Computed values

formula, case, theory, remark, stable charge across the gap of amorphous InGaZn4O7 [e]
an O vacancy with added F near the interface of amorphous HfO2 on amorphous InGaZn4O7, 5.4 Å into the amorphous HfO2 from interface 1, DFT-r2SCAN, one site in one model; shallow levels aren't counted, 1
missing O atom near the interface of amorphous Al₂O₃ with amorphous InGaZn₄O₇, at a depth of 1.9 Å in amorphous Al₂O₃ from interface 1, DFT-HSE06, one site in one model; shallow levels aren't counted; a lower structure may be missing, 2